hydroxylated α-cristobalite SiO2(101) (single silanols, 4.9 OH/nm²), band of the bend of OH bonded to Hf and Si (one mode per cell) at the reacting site after the step In-O-H* + HfCl4 → In-O-HfCl3* + HCl (earlier: InMe3 binds at O-H and loses Me as CH4, then H2O replaces the grafted group's Me with OH, releasing CH4 (twice)), 1.6 nm² per periodic cell
functional: PBEsol
remark: such values missed their lab check in r2SCAN+rVV10; another conformer than in r2SCAN+rVV10; the product may have lower forms
harmonic frequency ω: 1245 cm-1

wurtzite aluminum nitride, defect pair of a N interstitial and a N interstitial, charge +1, C1 symmetry, local vibrational mode: the 3rd highest of 3, shared by the defect's N and N
functional: PBEsol at r²SCAN's lattice
harmonic frequency ω: 1114 cm-1

Si(110) slab with H atoms on the remaining surface sites, band of the rock of SiH3 bonded to Si (mixed with the rock of SiH3 bonded to Ge; 2 modes per cell) at the reacting site after the step Si2H6(g) → SiH3* + SiH3* (at two bonded surface atoms (bare Si and bare Ge)), 1.3 nm² per periodic cell
functional: PBEsol
remark: the product may have lower forms
intensity-weighted band center in the harmonic approximation: 492 cm-1

aminated monoclinic HfO2(001), with 3.8 bridging NH2 and 3.8 bridging OH per nm², band of the twist of NH2 bonded to two Hf (one mode per cell) at the reacting site after the step N-H* + MoO2Cl2 → N-MoO2Cl* + HCl, 1.1 nm² cell
functional: PBEsol
remark: such values missed their lab check in r2SCAN+rVV10; the product may have lower forms
harmonic frequency ω: 672 cm-1

hydroxyl-terminated α-Al2O3(0001) (15.3 μ-OH/nm²), gain peak (mostly the antisymmetric C-H stretch of CH3 bonded to C) in the infrared difference spectrum (after less before, reacting groups only, field normal to the surface, 20 cm-1 line width) of the step O-H* + Ru(EtCp)2 → O-Ru(EtCp)* + EtCpH, 1.4 nm² per periodic cell
functional: r²SCAN+rVV10
remark: such values missed their lab check in r2SCAN+rVV10; the product may have lower forms
harmonic frequency ω: 3093 cm-1

clean (0001) surface of ruthenium, band of the rock of CH2 bonded to three Ru (mixed with the wag of CH2 bonded to three Ru; one mode per cell) at the reacting site after the step Me* → CH2* + H* (earlier: Me is adsorbed alone), 1.0 nm² per periodic cell
functional: r²SCAN+rVV10
remark: such values missed their lab check in r2SCAN+rVV10; the product may have lower forms
harmonic frequency ω: 687 cm-1

wurtzite BeO in P63mc, F on O's site next to interstitial H, charge -2, Cs symmetry, local vibrational mode: the 2nd highest of 3
functional: r2SCAN
harmonic frequency ω: 1948 cm-1
ω_harm (104-site cell, 1 k-point): 1923 cm-1
wavenumber ν̃ in the harmonic approximation for ²H on the defect's H site: 1409 cm-1

a-InGaZnO4 (6.9 OH/nm²), band of the O-H stretch of OH bonded to Ga (one mode per cell) at the reacting site after the step O-SiH2(NEt2)* + H2O → O-SiH2(OH)* + HNEt2 (earlier: SiH2(NEt2)2 binds at O-H and loses NEt2 as HNEt2), 1.2 nm² per periodic cell
functional: PBEsol
remark: such values missed their lab check in r2SCAN+rVV10; one small patch, and a learned potential made the glass; the product may have lower forms
harmonic frequency ω: 3704 cm-1

C-type yttrium oxide, defect pair of a substitutional Hf impurity at the Y site and a substitutional Si impurity at the Y site, charge 0, C1 symmetry, local vibrational mode: the highest of 3
functional: PBEsol at r²SCAN's lattice
remark: its lab check passed, but had no case like this
harmonic frequency ω: 723 cm-1

cubic gallium arsenide, substitutional B impurity at the As site, charge -2, Td symmetry, local vibrational mode: the only one, 3-fold degenerate
functional: HSE06 at r²SCAN's lattice
ω_harm (64-site cell, 1 k-point): 591 cm-1

zinc blende aluminum arsenide, defect pair of a substitutional C impurity at the As site and a substitutional Si impurity at the Al site, charge 0, C3v symmetry, local vibrational mode: the 3rd highest of 5 found about its light atoms, mostly of atoms other than the defect's Si and C, 2-fold degenerate, in a phonon gap
functional: RPBE at r²SCAN's lattice
remark: its lab check passed, but had no case like this; further local modes may be missing
ω_harm (64-site cell, 1 k-point): 291 cm-1

clean (110) surface of tantalum, band of the skeletal bend at CH bonded to two C and Ru (mixed with the skeletal bend at Ru bonded to five C and four Ta; bend of CH bonded to two C and Ru; the higher in wavenumber of 2 such; 2 modes per cell) at the reacting site after the step RuCp2 → Ru(C5H5)* + C5H5*, 1.2 nm² per periodic cell
functional: rev-vdW-DF2
remark: such values missed their lab check in r2SCAN+rVV10; the product may have lower forms
intensity-weighted band center in the harmonic approximation: 808 cm-1

clean (111) surface of iridium, band of the in-plane vibration of H bonded to three Ir (the lower in wavenumber of 2 such; one mode per cell) at the reacting site after the step SiHMe3 → SiMe3* + H*, 1.0 nm² per periodic cell
functional: r²SCAN+rVV10
remark: such values missed their lab check in r2SCAN+rVV10; the product may have lower forms
harmonic frequency ω: 659 cm-1
vibrational wavenumber in the harmonic approximation with hydrogen exchanged for deuterium: 466 cm-1

beta-gallium oxide, defect pair of a substitutional Be impurity at the Ga site and a substitutional F impurity at the O site, charge +1, at a 4-fold site of Ga and a 3-fold site of O, C1 symmetry, local vibrational mode: the only one, mainly a stretch of O-Be
functional: r2SCAN
remark: its lab check passed, but had no case like this; a nearby empty level may soften the modes too much; may lie within the host's longitudinal optical band
harmonic frequency ω: 836 cm-1
¹⁸O-labelled mode wavenumber in the harmonic approximation (label replacing one ¹⁶O at 1.58 Å from the Be of the defect): 827 cm-1

4H-SiC in P63mc, Al on Si's site next to interstitial O, 4H polytype, charge 0, Cs symmetry, local vibrational mode: the 2nd highest of 2, mostly of atoms other than the defect's O
functional: PBEsol at r²SCAN's lattice
remark: may lie within the host's longitudinal optical band
harmonic frequency ω: 983 cm-1

(0001) face of beta-Si3N4 carrying 6.0 NH2 sites and 6.0 NH sites per nm², gain peak (mostly the scissor of NH2 bonded to Hf and Si) in the infrared difference spectrum (after less before, reacting groups only, field normal to the surface, 20 cm-1 line width) of the step N-HfCl3* + NH3 → N-HfCl2(NH2)* + HCl (earlier: HfCl4 binds at N-H and loses Cl as HCl), 1.5 nm² per periodic cell
functional: r²SCAN+rVV10
remark: such values missed their lab check in r2SCAN+rVV10; the product may have lower forms
harmonic frequency ω: 1528 cm-1

zinc blende indium phosphide in F-43m, defect pair of a substitutional Be impurity at the In site and P on the In site, charge -1, Cs symmetry, local vibrational mode: the 9th highest of 13 found about its light atoms, in a phonon gap
functional: r2SCAN
remark: its lab check passed, but had no case like this; further local modes may be missing; the cell may be too small
harmonic frequency ω: 257 cm-1

hydroxylated (0001) face of La2O3 in the hexagonal phase with an areal density of 10.0 OH per nm², band of the O-H stretch of hydrogen-bonded OH bonded to two La and Mo (one mode per cell) at the reacting site after the step O-H* + MoO2Cl2 → O-MoO2Cl* + HCl, 1.2 nm² per periodic cell
functional: r²SCAN+rVV10
remark: such values missed their lab check in r2SCAN+rVV10; one of several forms of this termination; the product may have lower forms
harmonic frequency ω: 3586 cm-1
vibrational wavenumber in the harmonic approximation with hydrogen exchanged for deuterium: 2610 cm-1

CuAu-I ordered In0.5Ga0.5As, defect pair of a Ga vacancy and H in an interstitial position, In and Ga in alternate (001) planes (the real alloy is mostly random), charge -2, Cs symmetry, local vibrational mode: the 2nd highest of 3, a bend or wag of H across its bond to As
functional: r2SCAN
harmonic frequency ω: 568 cm-1
ω_harm (64-site cell, 1 k-point): 567 cm-1
wavenumber ν̃ in the harmonic approximation for ²H on the defect's H site: 408 cm-1

clean (100) surface of copper, band of the umbrella of CH3 bonded to N (mixed with the antisymmetric deformation of CH3 bonded to Si; 2 modes per cell) at the reacting site after the step SiMe3(NMe2) → SiMe3* + NMe2*, 1.0 nm² per periodic cell
functional: rev-vdW-DF2
remark: such values missed their lab check in r2SCAN+rVV10; the product may have lower forms
intensity-weighted band center in the harmonic approximation: 1379 cm-1

clean (111) surface of aluminum, gain peak (mostly the antisymmetric deformation of CH3 bonded to C; the higher in wavenumber of 2 such) in the infrared difference spectrum (after less before, reacting groups only, field normal to the surface, 20 cm-1 line width) of the step Ru(dmbd)(CO)3 → Ru(dmbd)(CO)2* + CO* (dmbd = 2,3-dimethylbutadiene), 1.1 nm² per periodic cell
functional: r²SCAN+rVV10
remark: such values missed their lab check in r2SCAN+rVV10; the product may have lower forms
harmonic frequency ω: 1482 cm-1

molybdenite (molybdenum disulfide) in P6_3/mmc, defect pair of a substitutional Nb impurity at the Mo site and a substitutional O impurity at the S site, 2H polytype, at the measured lattice, charge -1, Cs symmetry, local vibrational mode: the 3rd highest of 4
functional: RPBE
remark: may lie within the host's longitudinal optical band
harmonic frequency ω: 470 cm-1

bare Mo(110), band of the C-C stretch of CH bonded to two C and Ru (the lower in wavenumber of 2 such; one mode per cell) at the reacting site after the step RuCp2 → Ru(C5H5)* + C5H5*, 1.1 nm² cell
functional: PBEsol
remark: such values missed their lab check in r2SCAN+rVV10; the product may have lower forms
harmonic frequency ω: 1116 cm-1

wurtzite gallium nitride, defect pair of a substitutional As impurity at the N site and a substitutional B impurity at the Ga site, charge 0, Cs symmetry, local vibrational mode: the 4th highest of 5, in a phonon gap
functional: r2SCAN
remark: its lab check passed, but had no case like this
harmonic frequency ω: 432 cm-1
mode wavenumber in the harmonic approximation (defect B as B-10 rather than B-11): 436 cm-1

bare monoclinic ZrO2(-111), band of the antisymmetric C-H stretch of CH3 bonded to N (the lower in wavenumber of 2 such; one mode per cell) at the reacting site after the step SiMe3(NMe2) → SiMe3* + NMe2*, 1.3 nm² cell
functional: r²SCAN+rVV10
remark: such values missed their lab check in r2SCAN+rVV10; the product may have lower forms
harmonic frequency ω: 2994 cm-1
anharmonicity-corrected wavenumber (Morse model): 2869 cm-1
vibrational wavenumber in the harmonic approximation with hydrogen exchanged for deuterium: 2216 cm-1

zinc-blende ZnSe in F-43m, Al on Zn's site next to a vacancy of Zn, charge -1, Cs symmetry, local vibrational mode: the 3rd highest of 3
functional: r2SCAN
harmonic frequency ω: 335 cm-1
ω_harm (64-site cell, 1 k-point): 344 cm-1